Calculated properties

crystal  symmetry  theory  onset of direct absorption at 1 per μm [eV]  calculated onset above band gap [eV]  onset of direct absorption at 10 per μm [eV]  direct absorption at 589 nm [per μm]  efficiency of an ideal solar cell 0.5 μm thick by direct absorption [%]
Rb3SrPb2F9  P-3m1  r²SCAN shifted to the HSE06 gap + SOC  4.40  0.01  4.76  0.00  0.0
K2(N3)I  P4/mbm  r²SCAN shifted to the HSE06 gap  5.39  0.31  5.79  0.00  0.0
K2CaMnBr6  R-3  r²SCAN+U+rVV10 shifted to the HSE06 gap  5.27  0.08  5.71  0.00  0.0
CuMo3O10·H2O  Pnma  r²SCAN shifted to the HSE06 gap  3.56  0.00  3.95  0.00  1.0
RbTa3O6(SeO3)2  P-3m1  r²SCAN shifted to the HSE06 gap  4.61  0.43  4.85  0.00  0.0
C19H17NS2  P-1  r²SCAN+rVV10 shifted to the HSE06 gap  4.06  0.03  4.39  0.00  0.0
C16H12N2O4S  P-1  r²SCAN+rVV10 shifted to the HSE06 gap  3.53  0.24  3.55  0.00  1.1
AlHSe  Pnnm  r²SCAN+rVV10 shifted to the HSE06 gap  4.62  0.56  4.87  0.00  0.0
Ba2Si5N8  Pmn21  r²SCAN shifted to the HSE06 gap  4.49  0.37  5.20  0.00  0.0
C9H16N2O3  P-1  r²SCAN+rVV10 shifted to the HSE06 gap  5.51  0.07  5.59  0.00  0.0
Tl3As2F9  P-3m1  r²SCAN shifted to the HSE06 gap + SOC  3.75  0.50  4.75  0.00  0.3
NaNbOCl4  C2  r²SCAN+rVV10 shifted to the HSE06 gap  3.65  0.11  3.86  0.00  0.7